Calculated properties

compound; space group; case; method; result
Zr2TaN3; No. 71; at the lattice parameters of Zr2VN3; DFT (r2SCAN); density of states within about 0.2 eV of the Fermi level 0.340 states/eV per atom
Co2NiGe2; R3m; +1.6% uniaxial strain along [11-20]; DFT (LDA); "density of states within about 0.2 eV of the Fermi level 0.487 states/eV per atom; energy relative to the unstrained cell 1.649 meV/atom; uniaxial stress, positive in tension 2.474 GPa"
1T-titanium diselenide; No. 164; -; DFT (r2SCAN); "density of states within about 0.2 eV of the Fermi level 0.225 states/eV per atom; mean Fermi velocity 3.226 10⁵ m/s"
Ca2RhPt3; R-3m; +2.25% shear strain between [1-100] and [0001]; MS-B86bl; "density of states within about 0.2 eV of the Fermi level 0.417 states/eV per atom; energy relative to the unstrained cell 2.006 meV/atom; shear stress 1.548 GPa"